Computed values

With PBEsol+DMFT at 600 K, paramagnetic, we obtain for LiTiP2S6 [#5] (double counting: following, kelvin: 600) a largest PM-state long-lived site magnetic moment along one axis calculated with DMFT of 1.0 Bohr magnetons and a largest equal-time local moment ⟨m_z²⟩^(1/2) from dynamical mean-field theory (DMFT) of 1.50 Bohr magnetons.
With PBEsol+DMFT at 1200 K, paramagnetic, we obtain for Li2TcI6 [#148] (double counting: following, kelvin: 1200) a largest PM-state long-lived site magnetic moment along one axis calculated with DMFT of 2.9 Bohr magnetons and a largest equal-time local moment ⟨m_z²⟩^(1/2) from dynamical mean-field theory (DMFT) of 3.14 Bohr magnetons.
Calculations on CuO [P42/mmc] (double counting: following, kelvin: 600) with PBEsol+DMFT at 600 K, paramagnetic yield a largest PM-state long-lived site magnetic moment along one axis calculated with DMFT of 0.8 Bohr magnetons and a largest equal-time local moment ⟨m_z²⟩^(1/2) from dynamical mean-field theory (DMFT) of 0.93 Bohr magnetons.
Calculations on Mg2CoF6 [#136] (double counting: following, kelvin: 1200) with PBEsol+DMFT at 1200 K, paramagnetic yield a largest PM-state long-lived site magnetic moment along one axis calculated with DMFT of 2.9 Bohr magnetons and a largest equal-time local moment ⟨m_z²⟩^(1/2) from dynamical mean-field theory (DMFT) of 2.96 Bohr magnetons.